Calculated properties

Formula	Space group	Case	Functional	Remark	Result
hexagonal lutetium scandium oxide (LuScO3)	P6_3/mmc	p-type conduction	HSE06+SOC	-	Seebeck coefficient α for a doping density of 1e+18/cm³ at 600 K 729 μV K⁻¹; Seebeck coefficient α for a doping density of 1e+19/cm³ at 600 K 531 μV K⁻¹; Seebeck coefficient α for a doping density of 1e+20/cm³ at 600 K 336 μV K⁻¹; Seebeck coefficient α for a doping density of 1e+21/cm³ at 600 K 164 μV K⁻¹
monoclinic ordered Y3IrTe1.5Se0.5	C2/m	193Ir Mössbauer parameters	r²SCAN+rVV10	-	ΔE_Q(Ir) 1.84 mm/s; main component V_zz of the EFG tensor at Ir 11.3 ×10²¹ V/m²; electric field gradient asymmetry η at the iridium nucleus 0.61
monoclinic Sr2Sb2O2Se3	C2/m	-	r²SCAN shifted to the HSE06 gap	-	optical absorption coefficient for vertical transitions at a wavelength of 589 nm 21 per μm
inverse spinel MgGa2O4	Imma	Ga on Mg's site, in the growth that favours it most	r²SCAN with HSE06 band edges	further charges may be stable	formation energy (charge 0, Fermi level at VBM) 0.64 eV
monoclinic ordered CuBSe0.5S1.5	C2	-	GW (G₀W₀@r²SCAN)	-	calculated energy gap 2.70 eV
tetragonal Co2RhPt9	P4/mmm	-	r²SCAN+SOC	-	MCA constant 2.10 MJ/m³; magneto-crystalline anisotropy energy E_MCA 1.2 meV per magnetic atom
amorphous Si40Ge16Te44	-	-	r²SCAN with HSE06's shift	a learned potential made the glass; this method failed a lab check: Tauc gap, between like materials	calculated E_Tauc 0.786 eV
trigonal YHfIrO6	P-31c	-	r2SCAN	-	main component V_zz of the EFG tensor at Ir 21.2 ×10²¹ V/m²; electric field gradient asymmetry η at the iridium nucleus 0.20; magnitude of C_Q(Ir) 418 MHz; highest Ir NQR frequency 211 MHz
Pt2Cu5Au2	C2/m	197Au Mössbauer spectrum	r2SCAN	-	ΔE_Q(Au) 0.64 mm/s; main component V_zz of the EFG tensor at Au 5.91 ×10²¹ V/m²; electric field gradient asymmetry η at the gold nucleus 0.41
triclinic Na6RhF12	P-1	-	r²SCAN shifted to the HSE06 gap	-	real part of the complex refractive index at 589 nm 1.18
Cr2IrN	R3m	-	r²SCAN+SOC	-	orbital moment of Ir with magnetisation in the [1 0.50 0.07] direction 0.002 Bohr magnetons; Ir orbital magnetic moment (spin quantization axis along b) 0.025 Bohr magnetons
tetragonal FeRh4Al5	P4/mmm	-	r²SCAN+SOC	-	MCA constant 0.017 MJ/m³; magneto-crystalline anisotropy energy E_MCA 0.014 meV per magnetic atom
orthorhombic CaInBr3	Cmcm	p-type conduction	r²SCAN+SOC	-	Seebeck coefficient α for a doping density of 1e+21/cm³ at 300 K 57 μV K⁻¹
monoclinic Ti8Nb2Ir	C2/m	193Ir Mössbauer parameters	r2SCAN	-	ΔE_Q(Ir) 0.71 mm/s; main component V_zz of the EFG tensor at Ir 4.34 ×10²¹ V/m²; electric field gradient asymmetry η at the iridium nucleus 0.64
K4Os2OCl10	I4/mmm	-	r²SCAN shifted to the HSE06 gap+SOC	-	optical absorption coefficient for vertical transitions at a wavelength of 589 nm 24 per μm
cubic perovskite SrMnO3 (110)/orthorhombic LaGaO3 (001) interface	-	-	r²SCAN+rVV10	-	separation work 3.19 J m⁻²